tetragonal RbMgAgTe2 (I-4m2, No. 119) (-1% strain applied along the [001] axis) was studied in HSE06, where its calculated minimum direct energy gap equals 2.369 eV.
orthorhombic In5GaP6 (C222, No. 21) was studied in PBE0, where its calculated minimum direct energy gap equals 2.115 eV.